{"formula": "hexagonal lanthana", "sg": "P-3m1, #164", "case": "Al_La–Zr_La, charge 0, spin 1/2, about Cs symmetry, nucleus: La with 7 O at 2.37 to 2.78 Å, 6.43 Å from the atom with the most spin, mean of 2 alike", "xc": "r²SCAN on HSE06 geometries", "remark": "hardly checked against measurements for such a metal; this charge is never the stable one; the isotropic part lacks core polarization", "A_iso(¹³⁹La) [MHz]": 8.74, "axial component T of the ¹³⁹La A-tensor (A∥ = a_iso + 2T) [MHz]": -0.18}